Computed values

Q: What does r²SCAN+rVV10 give for Ba3GeP4 (No. 62)?
A: The average Ba Bader charge is 1.32 e, the average Ge Bader charge is 0.55 e and the average P Bader charge is -1.13 e.

Task: estimate the r2SCAN result for LaAuAl3 (No. 107).
Answer: average La Bader charge 1.45 e, average Au Bader charge -3.09 e and average Al Bader charge 0.55 e

Task: estimate the r2SCAN result for BaRuIrP2 (No. 119).
Answer: average Ba Bader charge 1.35 e, average Ru Bader charge -0.02 e, average Ir Bader charge -0.49 e and average P Bader charge -0.42 e

Q: What does r²SCAN+rVV10 give for K2PbHfTe4 (No. 10)?
A: The average K Bader charge is 0.79 e, the average Pb Bader charge is 0.77 e, the average Hf Bader charge is 1.89 e and the average Te Bader charge is -1.06 e.

Task: estimate the r2SCAN result for SrLaAgZn (No. 99).
Answer: average Sr Bader charge 1.26 e, average La Bader charge 1.23 e, average Ag Bader charge -1.29 e and average Zn Bader charge -1.21 e

Q: What does r2SCAN give for Sc4AgInGa2 (No. 166)?
A: The average Sc Bader charge is 1.43 e, the average Ag Bader charge is -1.43 e, the average In Bader charge is -1.40 e and the average Ga Bader charge is -1.44 e.

Q: What does r2SCAN give for CdZnSi2P4 (I-4)?
A: The average Cd Bader charge is 0.62 e, the average Zn Bader charge is 0.69 e, the average Si Bader charge is 2.12 e and the average P Bader charge is -1.39 e.

Task: estimate the r2SCAN result for Na4Pb (No. 87).
Answer: average Na Bader charge 0.70 e and average Pb Bader charge -2.81 e

Task: estimate the r2SCAN result for LaPdGa3 (No. 63).
Answer: average La Bader charge 1.52 e, average Pd Bader charge -0.94 e and average Ga Bader charge -0.20 e

Task: estimate the r2SCAN result for TlSmMo2O8 (P4/nnc).
Answer: average Tl Bader charge 0.83 e, average Sm Bader charge 2.34 e, average Mo Bader charge 2.73 e and average O Bader charge -1.08 e

Q: What does r²SCAN+rVV10 give for Cs2GaAcI6 (No. 12)?
A: The average Cs Bader charge is 0.85 e, the average Ga Bader charge is 0.58 e, the average Ac Bader charge is 2.02 e and the average I Bader charge is -0.72 e.

Task: estimate the r2SCAN result for RbLiTiO3 (No. 63).
Answer: average Rb Bader charge 0.82 e, average Li Bader charge 0.91 e, average Ti Bader charge 2.21 e and average O Bader charge -1.31 e

Q: What does r2SCAN give for Zr3CuZn8 (R3m)?
A: The average Zr Bader charge is 1.22 e, the average Cu Bader charge is -0.19 e and the average Zn Bader charge is -0.44 e.

Task: estimate the r2SCAN result for Ba8In8O19 (Cm).
Answer: average Ba Bader charge 1.55 e, average In Bader charge 1.69 e and average O Bader charge -1.36 e

Task: estimate the r²SCAN+rVV10 result for C12H14N2O5 (No. 2).
Answer: average C Bader charge 0.31 e, average H Bader charge 0.14 e, average O Bader charge -0.95 e and average N Bader charge -0.48 e

Task: estimate the r2SCAN result for NaAmS2 (R-3m).
Answer: average Na Bader charge 0.87 e, average Am Bader charge 1.74 e and average S Bader charge -1.30 e

Task: estimate the r²SCAN+U result for Ag4Co2F9 (No. 15).
Answer: average Ag Bader charge 0.86 e, average Co Bader charge 1.66 e and average F Bader charge -0.75 e

Q: What does r2SCAN give for MgSiO3 (Pna21)?
A: The average Mg Bader charge is 1.77 e, the average Si Bader charge is 3.32 e and the average O Bader charge is -1.70 e.

Q: What does r2SCAN give for FePd3 (I4/mmm)?
A: The average Fe Bader charge is 0.83 e and the average Pd Bader charge is -0.28 e.

Task: estimate the r²SCAN+rVV10 result for C22H30MgO10 (No. 2).
Answer: average Mg Bader charge 1.78 e, average H Bader charge 0.12 e, average C Bader charge 0.33 e and average O Bader charge -1.26 e

Task: estimate the r2SCAN result for Y5SeS5 (C2/m).
Answer: average Y Bader charge 1.84 e, average Se Bader charge -1.64 e and average S Bader charge -1.51 e

Q: What does r2SCAN give for MnPt3Al2 (No. 74)?
A: The average Mn Bader charge is 0.91 e, the average Pt Bader charge is -1.73 e and the average Al Bader charge is 2.14 e.

Q: What does r2SCAN give for Ta5CrRu4 (No. 123)?
A: The average Ta Bader charge is 1.02 e, the average Cr Bader charge is -0.24 e and the average Ru Bader charge is -1.22 e.

Task: estimate the r2SCAN result for CaCo2SiAs (No. 107).
Answer: average Ca Bader charge 1.39 e, average Co Bader charge -0.29 e, average Si Bader charge 0.01 e and average As Bader charge -0.82 e